Simulation summary

SrY2Sn9 (P4/mmm) by r2SCAN-L -> DOS near E_F (about ±0.4 eV) 0.484 states/eV per atom
Pt6VZr (P4/mmm), neutral platinum on the zirconium site, 32-atom supercell by PBEsol+DMFT -> largest persistent d-electron local moment in the paramagnet 1.487 μ_B, largest instantaneous d-electron local moment 2.267 μ_B
BaLa2PdO5 (P4/mbm), Se substituting for O (6-fold site), 1 in 20 by DFT-HSE06 -> a-axis length 6.955 Å, length of lattice vector c 6.020 Å, ⟨d_NN⟩ at the dopant site 2.303 Å, change in cell volume per atom 4.128 %
CuTlF3 (I4/mcm) by DFT-r2SCAN -> a-axis length 6.021 Å, length of lattice vector c 7.848 Å, density 7.585 g/cm³, ⟨d_NN⟩ 2.102 Å, minimum interatomic distance 1.880 Å [experiment: a = 6.083, c = 7.866 Å (tetragonal distorted perovskite)]
RuTl2Cl2Br4(001) slab (C2/m), film thickness 5.8 Å by DFT-HSE06 -> calculated bandgap energy 1.42 eV
BiAlCd2O6 (R3), neutral bismuth vacancy, 40-atom supercell by DFT-HSE06 -> net magnetic moment of the simulation cell (spin only) 5 μ_B, largest on-site spin moment 0.713 μ_B
Ni3Si (Pm-3m), Bi substituting for Si, 1 in 8 by MS-B86bl -> substitution energy E_sub 3.23 eV
WRh5 (P-62m), neutral Rh vacancy (next to 9 Rh and 3 W), 36-atom cell, W-rich by DFT-PBEsol -> defect formation energy 1.69 eV